Computed values

gas-phase reaction Mo(NEtMe)6 → Mo(NHMe)(NEtMe)5 + C2H4 / ωB97M-V//PBE0-D3(BJ) (remark: not checked against measurements; spin-contaminated) / one-step enthalpic barrier at 298 K: 262.9 kJ/mol / one-step activation free energy at 298 K and 1 bar: 262 kJ/mol / one-step activation free energy at 500 K and 1 bar: 261 kJ/mol / one-step activation free energy at 700 K and 1 bar: 259 kJ/mol
gas-phase reaction GeMe3(NHiPr) → GeMe3(NH2) + propene / r2SCAN-D4//PBE0-D3(BJ) (remark: not checked against measurements) / one-step enthalpic barrier at 298 K: 256.3 kJ/mol
gas-phase reaction Al(CH3)3 + cyclo[CH2SiH2CH2SiH2] → Al(CH2SiH2CH2SiH2CH3)(CH3)2, second reactant: a molecular model of a carbosilane ring of two Si; surface modeled: a low-k organosilicate / r2SCAN-D4//ωB97X-D3(BJ) (remark: not checked against measurements) / ΔH‡ (298 K, singlet path, vs. separated reactants): 77.9 kJ/mol
gas-phase reaction Al(CH3CH(CH2)CH3)2(EtCp) → AlH(CH3CH(CH2)CH3)(EtCp) + CH3C(CH2)CH3 / PBE0-D3(BJ) (remark: the same calculation in ωB97M-V missed its lab check on main-group barriers) / enthalpy barrier at 298 K for one step: 132.0 kJ/mol / Eyring activation entropy at 298 K and 1 bar (single step): -7 J/(mol K)